According to DD-r2SCAN, Ir_Hf in monoclinic HfO2 (P2_1/c) (net spin 1 μB at charge -4 and 0 μB at charge -5, in a metastable form at charge -4) (remark: it has rearranged away from the named sites; one charge is never the lowest (negative U); an unsure charge correction; such values missed their lab check) has a relaxation energy (charge -4, from the geometry of charge -5) of 1.16 eV, a Huang Rhys factor (charge -4, from the geometry of charge -5) of 40, an effective phonon energy (charge -4, along the -4/-5 configuration coordinate) of 24 meV, a relaxation energy (charge -5, from the geometry of charge -4) of 1.12 eV, a Huang Rhys factor (charge -5, from the geometry of charge -4) of 39 and an effective phonon energy (charge -5, along the -4/-5 configuration coordinate) of 24 meV.

At the r2SCAN level, Ti_i in beta-Si3N4 (net spin 2 μB at charge +2 and 3 μB at charge +1) (remark: such values missed their lab check) shows a relaxation energy (charge +2, from the geometry of charge +1) of 0.49 eV, a Huang Rhys factor (charge +2, from the geometry of charge +1) of 5.3, an effective phonon energy (charge +2, along the +2/+1 configuration coordinate) of 77 meV, a relaxation energy (charge +1, from the geometry of charge +2) of 0.48 eV, a Huang Rhys factor (charge +1, from the geometry of charge +2) of 5.2 and an effective phonon energy (charge +1, along the +2/+1 configuration coordinate) of 75 meV.